First-principles data

(110)-oriented tetragonal Ni₂PdCo₂ surface (space group I4/mmm), 7.2 Å film | DFT (r2SCAN) | WF: 4.7 eV